First-principles data

r2SCAN run on tetragonal cobalt manganese nitride (CoMn3N4) in #139 finished: formation energy = -0.4 eV atom⁻¹
r2SCAN+rVV10 run on rhombohedral hafnium nitride (Hf2N) in #166, (10-14) surface plane finished: surface energy = 1.9 J m-2
r2SCAN with the gap of HSE06, with independent particles run on cubic Mg20SiAs12 in #204 finished: film extinction coefficient at 248 nm = 2.86, Re(ñ) of the film at 248 nm = 2.15
r2SCAN+rVV10 run on rutile SnO2 finished: bulk modulus B0 = 213 GPa; vs lab value: bulk modulus = 218 GPa (cassiterite, isothermal)
Boltzmann equation in r2SCAN run on orthorhombic Ba3SiTe4Br2 in #36, temperature: 300 finished: directionally averaged lattice contribution to the thermal conductivity at 300 K (DFT, r2SCAN) = 0.70 W m⁻¹ K⁻¹, lattice thermal conductivity along the least conductive direction at 300 K (BTE, r2SCAN) = 0.56 W m⁻¹ K⁻¹, lattice thermal conductivity anisotropy ratio κ_max/κ_min at 300 K (BTE, r2SCAN) = 1.65, r2SCAN BTE mode-averaged phonon linewidth normalized by frequency at 300 K = 2.56 %, wave-like tunneling fraction of the lattice thermal conductivity at 300 K from the Boltzmann transport equation with r2SCAN = 20.10 %
HSE06 run on tetragonal intermetallic Cs4CdZnSn2 in #84 finished: computed minimum direct energy gap = 1.12 eV
r2SCAN run on hexagonal molybdenum chromium carbide (MoCrC2) in #187, (10-11) surface plane, NSP calculation finished: surface energy = 3.1 J m-2
HSE06 run on tetragonal Ga4SnGeTe2 in #121 finished: computed band gap = 0.7 eV
r2SCAN+rVV10 run on monoclinic Tb2OBr3 in #12 finished: volumetric mass density = 6.30 g/cm³, formation energy ΔEcp relative to the most competing phases = 10 meV/atom
r2SCAN run on orthorhombic gadolinium lutetium oxide (GdLuO3) in #32 finished: formation energy = -3.8 eV atom⁻¹
r2SCAN+rVV10 run on monoclinic Zr2P4O13S in #5 finished: formation energy = -2.6 eV atom⁻¹
r2SCAN run on MgSnSb2 in I-42d finished: bulk modulus B0 = 41 GPa
perturbation theory (r2SCAN) run on cubic hafnium nickel antimonide (Hf3Ni3Sb4) in #220, temperature: 300, bands: hse06, carriers: electrons, doping: 19 finished: high-frequency dielectric constant ε∞ used in the AMSET calculation = 28.1
HSE06 run on monoclinic YScTe2Se2 in #15 finished: computed minimum direct energy gap = 1.22 eV
Boltzmann equation in PET-MAD, on a structure that the potential relaxed and DFT didn't run on orthorhombic silver barium gallium selenide (AgBa3GaSe5) in #62, temperature: 300 finished: average fractional linewidth Γ/ω at T = 300 K from the phonon BTE with an ML potential = 10.89 %
HSE06 run on orthorhombic ScAsS3 in #36 finished: computed minimum direct energy gap = 2.12 eV
r2SCAN run on tetragonal Na4Li2GeSbS2 in #132 finished: width of the transparency window above the lowest plasmon = 0.00 eV, energy width of the hyperbolic regime = 0.89 eV, chroma = 7, L* value = 74, CIE a* = -1, b* (yellowness/blueness) = 7
r2SCAN run on tetragonal intermetallic AgZnIn4 in #97 finished: median-to-maximum ratio of the plasma frequencies along the three principal axes = 0.98, solar absorptance of a flat surface = 14 %, visible light transmittance of a film 10 nm thick = 14 %, quasi-static Q_LSPR (−ε1/ε2) at 633 nm = 1.83, reflectivity R(λ = 633 nm) = 86 %, polarization-dependent reflectance difference (633 nm) = 0 points
HSE06 run on monoclinic Si3H4 in #11 finished: computed band gap = 3.2 eV
HSE06+D3 run on hexagonal indium gallium selenide (InGaSe2) in #186 finished: cell volume per atom = 26 Å3/atom
rev-vdW-DF2 run on cubic (NH4)2HfBr6 in #225 finished: formation energy = -0.8 eV atom⁻¹
r2SCAN+rVV10 run on WSbI in P63mc, (11-20) surface finished: ionization potential (IP) = 4.8 eV
r2SCAN run on Re7Ir in P63/mmc finished: volumetric mass density = 21.28 g/cm³, cohesive energy per atom = 7.58 eV atom⁻¹, D(EF) = 0.63 per eV per atom
HSE06 run on cubic barium hafnium titanium oxide (Ba2HfTiO6) in #225 finished: computed band gap = 4.0 eV; vs lab value: BaHf0.5Ti0.5O3 (alloy, amorphous): optical gap = 4.6 eV (film, spectroscopic ellipsometry)